Simulation summary

Task: estimate the r²SCAN result for the (1-10) surface of InAsO4·H2O (P-1) (terminated by H (out of H2O) over OH (out of H2O) and O, from the bulk band edges).
Answer: ionization potential 7.86 eV

Task: estimate the r²SCAN result for the (100) surface of fluoro-tremolite Mg5Ca2Si8O22F2 (terminated by 2 O over 5 O, 4 Si and 4 O).
Answer: outer atoms move out from slab middle (O) -1.03 Å

Task: estimate the r²SCAN result for a neutral Ba-site vacancy in IrBaO3 (C2/c) (Wyckoff position 8f (0.01, 0.33, 0.59), in the Ba-rich limit).
Answer: formation energy 6.46 eV

Q: What does r2SCAN+rVV10 give for a neutral In-site vacancy in In2TeSe2 (I4_1md) (indium-rich environment)?
A: The unrelaxed formation energy is 4.67 eV and the change of net moment is 1 μB.